Ba$_{2}$Pd$_{4}$Zn$_{3}$Ga (space group P-4m2) was studied in DFT-PBEsol, where its E$_{f}$ equals -0.5 eV per atom.
Nb$_{2}$Co$_{3}$Cu (space group R-3m) was studied in PET-OMat-S (machine-learned potential), where its E$_{f}$ equals -0.1 eV per atom.
C$_{2}$CuN$_{2}$Se$_{2}$ (space group C2/m) was studied in r2SCAN+D3(BJ)-ATM, where its E$_{f}$ equals 0.4 eV per atom.
Within DFT-r2SCAN, In5Al2As3Sb4 (space group R3m) is found to have an E$_{f}$ of -0.3 eV per atom.